{"compound": "hexagonal Ce2ReAl3", "space_group": "P63/mmc", "method": "DFT-r2SCAN", "⟨V_Bader⟩(Ce) [Å³]": 20.8, "⟨V_Bader⟩(Re) [Å³]": 32.2, "⟨V_Bader⟩(Al) [Å³]": 15.3}
{"compound": "rhombohedral Sr4Pd2Pt", "space_group": "R-3m", "method": "DFT-r2SCAN", "real part of the dielectric function at 633 nm": 1.7, "imaginary relative permittivity (2nk) at 633 nm": 15}
{"compound": "monoclinic C14H12Cl2N2O2Os", "space_group": "C2/c", "method": "r2SCAN+rVV10 shifted to the HSE06 gap", "refractive index n for 589 nm light polarised at 22° to the c axis": 1.69, "index of refraction for b-polarized light (589 nm)": 2.01, "principal refractive index at 589 nm (33° from a)": 2.12}
{"compound": "PrCuGe2", "space_group": "Cmcm", "method": "DFT-r2SCAN", "absorptive part of the interband relative permittivity at 0.5 eV": 86, "absorptive part of the interband relative permittivity at 0.75 eV": 44, "absorptive part of the interband relative permittivity at 1 eV": 37, "absorptive part of the interband relative permittivity at 1.25 eV": 29, "absorptive part of the interband relative permittivity at 1.5 eV": 32, "absorptive part of the interband relative permittivity at 2 eV": 22}
{"compound": "PaIrPO", "space_group": "P4/nmm", "method": "DFT-HSE06", "theoretical band gap including spin-orbit coupling [eV]": 0.00}
{"compound": "C6H5NO4S", "space_group": "P21/c", "method": "r2SCAN+rVV10", "absolute value of the nuclear quadrupole coupling constant of sulfur [MHz]": 27.6, "max. NQR freq. (S) [MHz]": 14.2}
{"compound": "rhombohedral Y8CP3S4", "space_group": "R-3m", "method": "DFT-r2SCAN", "Y 4d contribution to N(E_F) in states per eV per Y atom": 0.47, "C 2p contribution to N(E_F) in states per eV per C atom": 0.082, "P 3p contribution to N(E_F) in states per eV per P atom": 0.085, "S 3p contribution to N(E_F) in states per eV per S atom": 0.068}
{"compound": "cubic Fr2Ba2(CO3)3", "space_group": "I213", "method": "DFT-r2SCAN", "EFG V_zz (C) [×10²¹ V/m²]": 2.96, "(V_xx − V_yy)/V_zz at the C site": 0.02}
{"compound": "monoclinic Ba2InSn3", "space_group": "Cm", "method": "DFT-r2SCAN", "absorptive part of the interband relative permittivity at 0.5 eV": 14, "absorptive part of the interband relative permittivity at 0.75 eV": 8.9, "absorptive part of the interband relative permittivity at 1 eV": 8.6, "absorptive part of the interband relative permittivity at 1.25 eV": 10, "absorptive part of the interband relative permittivity at 1.5 eV": 12, "absorptive part of the interband relative permittivity at 2 eV": 15}
{"compound": "YbMg2Cu9", "space_group": "P63/mmc", "method": "DFT-r2SCAN", "electronic density of states N(E_F) with SO coupling [per eV per atom]": 0.54}
{"compound": "orthorhombic LaMg3Ag", "space_group": "Pnma", "method": "DFT-r2SCAN", "mean Bader effective charge Q_B of La [e]": 1.00, "mean Bader effective charge Q_B of Mg [e]": 0.76, "mean Bader effective charge Q_B of Ag [e]": -3.28}
{"compound": "monoclinic Cs3LiV2Cl9", "space_group": "C2/m", "method": "r2SCAN+U+rVV10", "average volume per atom [Å³ per atom]": 25.3}
{"compound": "orthorhombic Ni3P", "space_group": "Cmcm", "method": "DFT-r2SCAN", "real part of the dielectric function at 633 nm": -3.7, "imaginary relative permittivity (2nk) at 633 nm": 17}
{"compound": "monoclinic NaCrGeS3", "space_group": "P21/m", "method": "r2SCAN+rVV10", "chromium 3d occupation number per atom": 4.7, "normalized first moment of the occupied Cr 3d projected density of states about the VBM [eV]": -2.58, "germanium 4s occupation number per atom": 1.7, "normalized first moment of the occupied Ge 4s projected density of states about the VBM [eV]": -7.24, "germanium 4p occupation number per atom": 2.1, "sulfur 3p occupation number per atom": 4.7}
{"compound": "Ni5ZnGa4", "space_group": "P4/mmm", "method": "DFT-r2SCAN", "remark": "metallic, and in good metals electrons carry most of the heat", "Pugh's ratio B/G": 3.75, "speed of longitudinal sound waves [km/s]": 5.16, "transverse elastic wave velocity v_t [km/s]": 2.29, "average elastic wave velocity v_m [km/s]": 2.58, "Θ_D [K]": 337, "minimum lattice thermal conductivity κ_min [W/m-K]": 1.0}
{"compound": "Sc3Rh2Ge4", "space_group": "C2/m", "method": "DFT-r2SCAN", "average volume per atom [Å³ per atom]": 17.5}